Compound & Space group & Method & Remark & net magnetic moment μ [μB/atom] \\
\hline
Rb$_{2}$CuInBr$_{6}$ & Fm$\bar{3}$m & HSEsol & - & 0.00 \\
Ca$_{3}$Al & Cmcm & GGA-PBE & - & 0.00 \\
CsFeO3 & P63/mmc & r²SCAN+U & - & 0.00 \\
Pb2CoTiO6 & I4mm & r²SCAN+U & the magnetic order is undecided & 0.00 \\